1. Rb2K2CdP2 (R-3m): HSE06 calculated energy band gap 1.40 eV
2. NaLiMg2Cl6 (R3): r2SCAN magnetic moment 0.00 μB per atom
3. MoAl5 (No. 167): r2SCAN, from the Fermi surface mean plasma frequency 3.92 eV
4. thallium indium disulfide-III (No. 194): r2SCAN+rVV10 electron band mass 0.31 m_e